Formula & System & Theory & Remark & Saddle-point energy relative to the isolated reactants [eV] & Activation barrier from the adsorbed state [eV] \\
\hline
amorphous Si3N4 with 4.3 NH2 and 4.3 NH per 100 Å² of surface & reaction N-[C3H7Cl2Si]* + Hf(NMe2)4 → N-Hf(NMe2)3* + [C3H7Cl2Si]NMe2 (Hf(NMe2)4 = tetrakis(dimethylamido)hafnium) at a full inhibitor layer of trichloro(propyl)silane (bound by Si(nPr)Cl3 + H* → SiC3H7Cl2* + HCl; 2.6 per nm²), supercell area of 1.16 nm² & optB88-vdW//r2SCAN+rVV10 & not checked against measurements; from a constrained structure, not a true saddle; its edge-sharing tetrahedra may be unusually reactive; one patch of a glass that a learned potential made; the slab has a lower form & 4.55 & 5.63 \\